Simulation summary

C8H12Br2Se (C2/c) by r2SCAN+rVV10 -> average QTAIM atomic volume of C 7.9 Å3, average QTAIM atomic volume of H 6.3 Å3, average QTAIM atomic volume of Se 27.5 Å3, average QTAIM atomic volume of Br 36.0 Å3
NaEu(C2O4)(SO3)·3H2O (P-1) by r2SCAN+rVV10 -> B/G 2.32, compressional wave velocity 4.44 km/s, transverse sound velocity 2.32 km/s, mean sound speed 2.60 km/s, Debye temperature (ΘD) 353 K, lower limit of lattice thermal conductivity 1.1 W m⁻¹ K⁻¹
InCr5Se8 (F-43m) by DFT-r2SCAN -> 5s-projected electron count per In site in the occupied bands 1.0, centroid of the occupied In 5s PDOS (EF = 0) -7.08 eV, 5p-projected electron count per In site in the occupied bands 1.6, 3d-projected electron count per Cr site in the occupied bands 4.7, centroid of the occupied Cr 3d PDOS (EF = 0) -2.36 eV, 4p-projected electron count per Se site in the occupied bands 4.7
SrMgPdZn (R3m) by DFT-r2SCAN -> principal EFG component Vzz at the Zn site 6.60 ×10²¹ V/m², ηQ(Zn) 0.00, absolute value of the nuclear quadrupole coupling constant of zinc 19.5 MHz, highest NQR transition frequency for Zn 5.84 MHz
RbCd3Br7 (C2/m) by DFT-HSE06 -> calculated energy band gap 3.1 eV
Sc4Ir2PtZn (R-3m) by DFT-r2SCAN -> Sc–Ir nearest-neighbor distance 2.80 Å, Sc–Pt nearest-neighbor distance 2.81 Å, Sc–Zn nearest-neighbor distance 2.82 Å
Mg5NpN5 (C2/m) by r2SCAN shifted to the HSE06 gap -> RI at 589 nm (23° from the c axis) 2.44, n (λ = 589 nm, E at 44° to a) 2.78, principal refractive index at 589 nm (18° from b) 2.81
Ni3Si (trinickel silicide) (Pm-3m) by DFT-r2SCAN -> optical absorption per unit volume of a small spherical particle in water between 400 and 700 nm 16 μm²/μm³, optical absorption per unit volume of a small spherical particle in water between 700 and 1350 nm 2.2 μm²/μm³